r2SCAN meta-GGA predicts that Hg$_2$Ta$_2$O$_7$ pyrochlore has a bandgap pressure coefficient α$_P$ of 20.7 meV/GPa, a calculated volume deformation potential of the band gap a$_V$ of -3.67 eV, a calculated volume deformation potential of the minimum direct band gap of -5.24 eV and a bulk modulus under hydrostatic loading of 177 GPa.
r2SCAN+rVV10 predicts that Ba$_6$Hf$_5$S$_{16}$ (I4/mmm) has a bandgap pressure coefficient α$_P$ of -38.9 meV/GPa, a calculated volume deformation potential of the band gap a$_V$ of 2.95 eV, a calculated volume deformation potential of the minimum direct band gap of 3.40 eV and a bulk modulus under hydrostatic loading of 76.0 GPa.